Within r2SCAN+rVV10, Ce₂LaTl₃Se₆ (space group C2/m) is found to have an atomic volume of 31.2 Å3/atom.
C₁₀H₁₂CdN₁₀O₄S₂ (space group P2₁/c) was studied in HSE, where its calculated Eg (direct) equals 5.02 eV and its calculated SOC-corrected band gap equals 5.01 eV.
Cd₄OF₆ (space group P4₂/nmc) was studied in r²SCAN, where its conduction-band effective mass equals 0.38 m0.
Within r2SCAN+U+rVV10, VPbTlCl₆ (space group P312) is found to have a total magnetic moment per atom of 0.22 μB per atom.
Within r²SCAN, ordered SrGe₀.₇₅Si₀.₂₅ (space group Pmm2) is found to have a second-order elastic constant C44 of 27.9 GPa, a second-order elastic constant C55 of 27.8 GPa and a second-order elastic constant C66 of 46.0 GPa.
Ag₂Y₃RbTe₆ (space group C2/m) was studied in r2SCAN+rVV10, where its band center ε_5s − E_VBM of occupied Te states equals -10.63 eV, its Te 5p orbital occupancy per atom equals 4.7 and its band center ε_5p − E_VBM of occupied Te states equals -2.01 eV.
Within r2SCAN+rVV10, SbBO₃ (space group P-1) is found to have a me* (16° from [11−1]) of 0.82 m0, a me* (21° from [1−10]) of 1.1 m0 and a me* (4° from [011]) of 2.9 m0.
RhCa₃C₄ (space group C2/m) was studied in r²SCAN, where its bare plasma frequency ωpl equals 2.53 eV, its square root of the mean-square Fermi velocity equals 3.80 ×10⁵ m/s, its resistivity–mean free path product (ρλ) equals 30.5 ×10⁻¹⁶ Ω m², its smallest principal plasma frequency equals 1.54 eV, its largest intraband plasma frequency equals 2.99 eV and its resistivity–mean free path product along the best axis equals 22.2 ×10⁻¹⁶ Ω m².
FeZrHfGe₂ (space group C2/m) was studied in r²SCAN, where its Ge 4s orbital occupancy per atom equals 1.3, its germanium 4s band centre (filled states only, Fermi level at zero) equals -9.56 eV, its Ge 4p orbital occupancy per atom equals 3.1 and its germanium 4p band centre (filled states only, Fermi level at zero) equals -3.63 eV.
AgMg₄Sr (space group Pmma) was studied in r²SCAN, where its CIELAB lightness L* equals 90, its a* coordinate in CIELAB color space equals -2, its CIE 1976 b* coordinate equals 0.00 and its CIELAB chroma C* equals 2.
Ni₃Rb₂Te₄ (space group Fmmm) was studied in r2SCAN+rVV10 shifted to the HSE06 gap, where its index of refraction for a-polarized light (589 nm) equals 3.74, its n (E ∥ b, λ = 589 nm) equals 3.81 and its n (E ∥ c, λ = 589 nm) equals 4.16.
SnRh₆Nb (space group P4/mmm) was studied in r²SCAN, where its atomic volume equals 14.8 Å3/atom.
Within r²SCAN, GaCu₂Ca (space group R-3m) is found to have a nearest-neighbour bond length d(Cu–Ga) of 2.45 Å and a nearest-neighbour bond length d(Ca–Cu) of 2.86 Å.
Within r2SCAN+rVV10, BiY₆Sb₂Se₃ (space group C2/m) (remark: metallic, and in good metals electrons carry most of the heat) is found to have a bulk-to-shear modulus ratio of 1.65, a longitudinal wave speed cL of 4.57 km/s, a transverse elastic wave velocity vt of 2.65 km/s, a mean sound velocity vm of 2.94 km/s, a Debye temperature of 292 K and an amorphous limit of the lattice thermal conductivity of 0.61 W/(m K).
Ga₈Rh₂Ni₃ (space group Cmmm) was studied in r²SCAN, where its main component Vzz of the EFG tensor at Rh equals -1.10 ×10²¹ V/m² and its EFG asymmetry parameter η at the Rh site equals 0.67.
RhTi₄Hf (space group C2/m) was studied in r²SCAN, where its ΔHf equals -0.31 eV atom⁻¹.
CuZrSi (space group I4/mmm) was studied in r²SCAN, where its Zr 4d orbital occupancy per atom equals 3.3, its zirconium 4d band centre (filled states only, Fermi level at zero) equals -2.05 eV, its Cu 3d orbital occupancy per atom equals 9.7, its copper 3d band centre (filled states only, Fermi level at zero) equals -3.55 eV, its Si 3p orbital occupancy per atom equals 3.1 and its silicon 3p band centre (filled states only, Fermi level at zero) equals -3.22 eV.
InAu₆Hf₂ (space group C2/m) was studied in r²SCAN, where its calculated SOC-corrected band gap equals 0.00 eV.
Within r²SCAN, ZnRhZrSc (space group F-43m) is found to have an ε2^inter(3 eV) of 12 and an ε2^inter(5 eV) of 13.
CoCa₅O₆ (space group C2/m) was studied in r2SCAN+U, where its bulk-to-shear modulus ratio equals 1.66, its longitudinal wave speed cL equals 7.72 km/s, its transverse elastic wave velocity vt equals 4.46 km/s, its mean sound velocity vm equals 4.95 km/s, its Debye temperature equals 627 K and its amorphous limit of the lattice thermal conductivity equals 1.7 W/(m K).
Within r2SCAN+rVV10, Ag2CuBrCl2 (space group Cmc21) is found to have a magnitude of CQ(Cl) of 15.6 MHz and a Cl NQR frequency ν_NQR (highest line) of 8.23 MHz.
Au₆SrSi₂ (space group P4/mmm) was studied in r²SCAN, where its ΔHf equals -0.33 eV atom⁻¹.
Within r²SCAN, Ga₃IrSr₂ (space group P6₃/mmc) is found to have a second-order elastic constant C11 of 96.5 GPa, a second-order elastic constant C12 of 25.8 GPa, a second-order elastic constant C13 of 47.4 GPa, a second-order elastic constant C33 of 178 GPa and a second-order elastic constant C44 of 54.7 GPa.
Ta₂ThO₇ (space group C2/m) was studied in r²SCAN, where its conduction-band effective mass equals 0.94 m0.